DFT results

ScZrCS [P3̄m1, #164]
functional: r2SCAN
unsigned quadrupole coupling constant (QCC) of Zr: 0.817 MHz
highest pure quadrupole resonance frequency of zirconium: 0.245 MHz
electric field gradient Vzz at S: 2.11 ×10²¹ V/m²
sulfur electric field gradient (EFG) asymmetry parameter: 0.00
unsigned quadrupole coupling constant (QCC) of S: 3.54 MHz
highest pure quadrupole resonance frequency of sulfur: 1.77 MHz

IrSi₃P₃ [P2₁, #4]
functional: r2SCAN
electron effective mass along the b axis: 0.29 m0
effective mass of electrons at an angle of 18° to the normal of the (100) plane: 1.3 m0
effective electron mass at 18° to the c direction: 1.6 m0

Y₂IrInC [P4/mmm, #123]
functional: r2SCAN
CIELAB lightness: 75
CIELAB a*: 4
CIELAB b*: -1
chroma (C*ab): 4

LiBa₂AlSi₂ [Ibam, #72]
functional: r2SCAN
dip position in the reflection spectrum: 400 nm
reflectance at the dip minimum: 43 %

MnIr2Te6 [C2/m]
functional: r2SCAN
mean atomic volume: 25.2 Å³/atom

La₄BiAsSe₂ [P2/m, #10]
functional: r2SCAN+rVV10
C44: 56.3 GPa
C55: 55.3 GPa
C66: 40.1 GPa
C15: -24.0 GPa
C25: 22.7 GPa
C35: 0.0 GPa

Pb₂(BO₃)Br [P321, #150]
functional: r2SCAN
effective mass of electrons: 0.88 m0

TlDyS₂ [R3̄m, #166]
functional: HSE06
remark: 4f levels left out
computed minimum direct energy gap: 3.20 eV
bandgap calculated with spin–orbit coupling (SOC): 1.93 eV
computed lowest direct bandgap including spin-orbit interaction: 3.13 eV

ZrNb₅Mo₆ [Immm, #71]
functional: r2SCAN
imaginary part of the interband dielectric function at 0.5 eV: 69
imaginary part of the interband dielectric function at 0.75 eV: 40
imaginary part of the interband dielectric function at 1 eV: 31
imaginary part of the interband dielectric function at 1.25 eV: 29
imaginary part of the interband dielectric function at 1.5 eV: 19
imaginary part of the interband dielectric function at 2 eV: 20

PdGaTeO₆ [C2/c, #15]
functional: r2SCAN
computed minimum direct energy gap: 0.41 eV
bandgap calculated with spin–orbit coupling (SOC): 0.38 eV

SrRh₆SbAs₃ [P6̄m2, #187]
functional: r2SCAN
average partial charge on strontium by Bader partitioning: 1.37 e
average partial charge on rhodium by Bader partitioning: -0.27 e
average partial charge on antimony by Bader partitioning: 0.65 e
average partial charge on arsenic by Bader partitioning: -0.13 e

ZnGa₁₁ [P6/mmm, #191]
functional: r2SCAN
mean atomic volume: 17.9 Å³/atom

Sr₂Pd₃InGe₄ [P4̄m2, #115]
functional: r2SCAN
average partial charge on strontium by Bader partitioning: 1.40 e
average partial charge on palladium by Bader partitioning: -0.74 e
average partial charge on indium by Bader partitioning: 0.30 e
average partial charge on germanium by Bader partitioning: -0.22 e

TiVW₆ [P4/mmm, #123]
functional: r2SCAN
DOS(EF) (with SOC): 0.52 per eV per atom
cohesive energy per atom with spin-orbit coupling (SOC): 6.92 eV atom⁻¹

YPt₆Al [P4/mmm, #123]
functional: r2SCAN
dip position in the reflection spectrum: 720 nm
reflectance at the dip minimum: 53 %

La₂NiSiI₂ [P3m1, #156]
functional: r2SCAN+rVV10
nearest-neighbour Ni–Si distance: 2.45 angstrom
nearest-neighbour La–Ni distance: 3.06 angstrom
nearest-neighbour La–Si distance: 3.07 angstrom
nearest-neighbour La–I distance: 3.29 angstrom

LaAu2O4 [C2/c]
functional: HSE06
computed bandgap: 1.87 eV

PbZrO₄ [I4₁/a, #88]
functional: GW (G0W0@r2SCAN)
computed bandgap: 3.04 eV

LiYCoF₆ [P4₂nm, #102]
functional: r2SCAN+U shifted to the HSE06 gap
n⊥c (λ = 589 nm): 1.48
refractive index nc at 589 nm: 1.50

Cu₆AmO₈Cl [Fm3̄m, #225]
functional: r2SCAN+U
solar absorptance at zero transmittance: 79 %
luminous transmittance T_lum for a 10 nm thin film: 66 %
interband ε2 averaged over 800–2500 nm: 3.4

V₂Co₃Ga [Cmmm, #65]
functional: r2SCAN
net magnetic moment μ: 0.00 μB per atom

GdCrF6 [R-3]
functional: HSE06
magnitude of the largest Gd magnetic moment within atomic spheres: 6.85 μ_B
magnitude of the largest Cr magnetic moment within atomic spheres: 2.43 μ_B

BaCoF₅ [P2₁2₁2₁, #19]
functional: r2SCAN+U
average Bader volume of Ba: 23.0 Å^3
average Bader volume of Co: 7.1 Å^3
average Bader volume of F: 13.6 Å^3

Zr₃Ta₃N [Fd3̄m, #227]
functional: r2SCAN
nearest-neighbour Zr–N distance: 2.35 angstrom
first-neighbor distance r(Ta–Ta): 2.73 angstrom